When aluminum-site magnesium in Al2Mo3O12 (Pbcn) is calculated with the study of a defect (r2SCAN, against HSE06's band edges), the defect formation energy E_f (E_F at midgap, most favorable chemical potentials) is 0.62 eV.

We ran the study of a defect (r2SCAN+rVV10, against HSE06's band edges) on germanium-site gallium in GeSCl2 (Pnna) and found that its defect formation energy E_f (E_F at midgap, most favorable chemical potentials) is 0.59 eV.